DFT results

tetragonal NdFe2Si2 in No. 139 by PET-OMat-S (machine-learned potential) => volume 15.7 Å³ per atom
YInBi2, (110) film, about 9 Å thick, with lutetium in place of the outermost yttrium by DFT (LDA) => calculated band gap 0.00 eV